Task: estimate the DFT-r2SCAN result for the (001) surface of CaMnF6 (space group Fm-3m) (8.1 Å film).
Answer: electron affinity χ 6.10 eV